Calculated properties

crystal; space group; method; remark; result
barium iridium mercury nitride Ba2IrHgN; P4/mmm; HISS; -; density of states within about 0.2 eV of the Fermi energy 0.399 states/eV per atom
PuSn3; Pm-3m; GGA-PBEsol; not the ground state; "density of states within about 0.2 eV of the Fermi energy 1.828 states/eV per atom; mean magnitude of the group velocity on the Fermi surface 1.784 10⁵ m/s; near-EF spin polarization 72.80 %; largest local spin magnetic moment μ_spin 5.093 μ_B"